Computed values

At the PET-OMAD-S (machine-learned potential) level, HfPd2Pt [P4/mmm] shows a highest zone-centre vibration of the computed cell of 199.7 cm⁻¹ and an energy of mixing from HfPd3 and HfPt3 in the Pm-3m structure of -18.09 meV/atom. According to r²SCAN+D3(BJ)-ATM, AlCuMg2S4 [I-42m] has a highest zone-centre vibration of the computed cell of 431.4 cm⁻¹. At the HSE06 level, Cl4CsIRb4 [Imm2] shows a highest zone-centre vibration of the computed cell of 141.6 cm⁻¹ and an energy of mixing from CsRb4I5 and CsRb4Cl5 in the Immm structure of 15.42 meV/atom. At the vdW-DF-C09 level, Mg4SSeTe2 [Pm] shows a highest zone-centre vibration of the computed cell of 327.6 cm⁻¹.